Simulation summary

[r²SCAN] heavily doped GaP (F-43m) with 3.12% substitution of P by C ([C] = 7.7×10²⁰ cm⁻³), periodic array of neutral dopants, at the undoped r2SCAN lattice, no spin-orbit coupling (remark: not checked against measurements): band velocity at E_F normalised to the undoped value after correction for band folding by the dopant array = 0.98, spectral weight retained by the unfolded band at E_F = 98 %, C character of the band at the Fermi surface = 2.1 %, fraction of the band on the replaced host atom prior to doping, at the Fermi surface = 2.3 %
[HSE06] ferroelectric orthorhombic HfO2, strontium substituting for hafnium neighboring yttrium substituting for hafnium, charge 0, spin 1/2, about C1 symmetry, nucleus: O with 2 Hf at 2.06 Å, 1 Y at 2.25 Å and 1 Sr at 2.86 Å, 2.61 Å from the atom with the most spin (remark: a lower, rearranged state exists; the electron may be partly the host's own): integrated p spin density inside the atomic PAW sphere = 0.051 electrons